{"formula": "wulfenite (PbMoO4)", "sg": "I41/a", "case": "(123) surface", "xc": "DFT-r2SCAN", "specific surface energy [J/m^2]": 0.3}